- NaGaSeTe (space group #187): LDA electronic DOS in a window of about ±0.2 eV centered on the Fermi energy 0.988 states/eV per atom
- K$_{4}$P$_{3}$I$_{3}$ (space group #8): HSE06@PBE calculated minimum direct energy gap 2.701 eV